formula, symmetry, case, functional, ω at 50% κph accumulation [cm-1], ω at 90% κph accumulation [cm-1]
corundum-type Cr2O3, -, absolute temperature 300 K, r2SCAN+U, 112, 270
monoclinic PtP2S6, C2, absolute temperature 300 K, r2SCAN+rVV10, 45, 83